Computed values

Calculations on La2YAlO6 (#87) with HSE06 yield a theoretical smallest direct gap of 4.850 eV.
With optB88-vdW, we obtain for Pb2SnZnTe4 (#123) a density of states within about 0.2 eV of the Fermi level of 0.253 states/eV per atom.
Calculations on Cd2Be3O5 (#119) with HSE06 yield a volume of 10 Å³/atom.
With HSE06, we obtain for NpSb (P4/mmm) (remark: doubtful: it relaxed to a cell whose proportions differ from the given one's by over 8%) an elastic constant C13 of 37.94 GPa, an elastic constant C33 of 113.4 GPa, an elastic constant C44 of 27.74 GPa, a largest spin moment on one atom of 4.024 μB, a Poisson's ratio (Hill average) of 0.297 and a longitudinal speed of sound in a polycrystal of 3.149 km/s. As measured, NpSb (NaCl type, Fm-3m) has an ordered moment of 2.5 μB (for Np).